rev-vdW-DF2 run on elementary step SiBrCl2* + * → SiBrCl* + Cl* on TaSi2(10-12) with Si termination (remark: this method missed its lab check) finished: activation energy (E_a) relative to the adsorbed reactant state = 0.13 eV
optB88-vdW//rev-vdW-DF2 run on fragmentation of adsorbed CH2C(CH2)NCHC into CH2C(CH2)N and CHC adspecies on Si-terminated NiSi2(111) (remark: the same calculation in rev-vdW-DF2 missed its lab check) finished: activation energy (E_a) relative to the adsorbed reactant state = 1.36 eV
rev-vdW-DF2 run on the reaction SiH4* → SiH3* + H* on Rh(111) precovered with 1.9 acac per nm², 1.57 nm² cell, acac: acetylacetonate (remark: this method missed its lab check on clean surfaces' barriers; an adsorbed state may be short-lived; it may split as it lands; the saddle is mainly another motion than the bond's breaking) finished: activation energy (E_a) relative to the adsorbed reactant state = 0.03 eV
optB88-vdW//rev-vdW-DF2 run on surface reaction SiI3N(C(CH3)(NCH(CH3)2))(CH(CH3)2)(ads) → SiI2N(C(CH3)(NCH(CH3)2))(CH(CH3)2)(ads) + I(ads) on CoSi(100) with Co/Si termination (remark: the same calculation in rev-vdW-DF2 missed its lab check; an adsorbate has partly split; a lower, chelated state may have been missed; only an estimate, as no saddle converged) finished: activation energy (E_a) relative to the adsorbed reactant state = 0.10 eV
optB88-vdW//rev-vdW-DF2 run on surface reaction CH2CH(C)O_ads → CHCH(C)O_ads + H_ads on single-crystal Mo(111) (remark: the same calculation in rev-vdW-DF2 missed its lab check) finished: activation energy (E_a) relative to the adsorbed reactant state = 0.70 eV
rev-vdW-DF2 run on surface reaction cyclo[CCHCHCHCHCH](a) → CHCHCHCHCHC(a) on the Ni(111) facet (remark: this method missed its lab check) finished: activation energy (E_a) relative to the adsorbed reactant state = 0.67 eV
r2SCAN+rVV10//rev-vdW-DF2 run on the reaction AlH(acac)* → AlH* + acac* on Al/Rh-terminated RhAl(110), acac: acetylacetonate (remark: the same calculation in rev-vdW-DF2 missed its lab check; the saddle has no imaginary mode on a rigid slab; DFT didn't follow the whole path) finished: activation energy (E_a) relative to the adsorbed reactant state = 2.30 eV
rev-vdW-DF2 run on reaction BC* → B* + C* on Al/Ir-terminated IrAl(110) (remark: this method missed its lab check) finished: activation energy (E_a) relative to the adsorbed reactant state = 1.29 eV
RPBE//rev-vdW-DF2 run on CH3CHCHC(ads) → CH3CCHC(ads) + H(ads) on NiSi(010) (Ni/Si termination, b < a < c) finished: activation energy (E_a) relative to the adsorbed reactant state = 1.40 eV
r2SCAN+rVV10//rev-vdW-DF2 run on Al(CH3)2I* dissociation into Al(CH3)I* and CH3* on Cu(111) (remark: the same calculation in rev-vdW-DF2 missed its lab check) finished: activation energy (E_a) relative to the adsorbed reactant state = 0.60 eV, apparent activation energy relative to the gas-phase reactant = -1.45 eV
rev-vdW-DF2 run on dissociation of adsorbed CCC into adsorbed C2 and adsorbed atomic carbon on the Si-terminated (111) surface of C54 TiSi2 (remark: this method missed its lab check; the surface itself rearranges) finished: activation energy (E_a) relative to the adsorbed reactant state = 1.24 eV
RPBE//rev-vdW-DF2 run on elementary step cyclo[CH(CH3)CH2CH2CH2CH2]* → cyclo[C(CH3)CH2CH2CH2CH2]* + H* on the Ru(0001) surface (remark: the reactant is unbound in this method, so this means little) finished: activation energy (E_a) relative to the adsorbed reactant state = 1.25 eV
optB88-vdW//rev-vdW-DF2 run on splitting of an adsorbed C2H4 molecule into 2 CH2 adspecies on N/Ti-terminated TiN(100) (remark: the same calculation in rev-vdW-DF2 missed its lab check) finished: activation energy (E_a) relative to the adsorbed reactant state = 2.60 eV, apparent activation energy relative to the gas-phase reactant = 2.09 eV
RPBE//rev-vdW-DF2 run on dissociation of CH2NC* into CH2* and CN* on Mo/N-terminated β-Mo2N(001) (remark: the program warned about an electronic state) finished: activation energy (E_a) relative to the adsorbed reactant state = 1.14 eV
optB88-vdW//rev-vdW-DF2 run on decomposition CH2NH* → CHNH* + H* over Si-terminated PtSi(011), indexed with b < a < c (remark: the same calculation in rev-vdW-DF2 missed its lab check) finished: activation energy (E_a) relative to the adsorbed reactant state = 1.23 eV, apparent activation energy relative to the gas-phase reactant = -0.77 eV
r2SCAN+rVV10//rev-vdW-DF2 run on reaction CoCp(CO)* → Co(CO)* + (Cp)* on Al/Co-terminated CoAl(110) (remark: the same calculation in rev-vdW-DF2 missed its lab check; the energy of spin polarization is rev-vdW-DF2's; may be too high, as its change with spin is borrowed; DFT didn't follow the whole path; the slab's lower magnetic state isn't used) finished: activation energy (E_a) relative to the adsorbed reactant state = 1.44 eV